Calculated properties

## ZnO, substitutional B on the O site, charge state +3, off-site B (interstitial–vacancy-like), free-carrier scattering neglected, defect concentration 1×10²⁰ cm⁻³, 300 K, RTA
r2SCAN + T-matrix and Boltzmann transport results
remark: this method missed its lab check on dopants that give free carriers; the defect's scattering is probably a little low
phonon frequency (below which 50% of the heat is carried): 1.7 THz
phonon mean free path (below which 50% of the heat is carried): 46 nm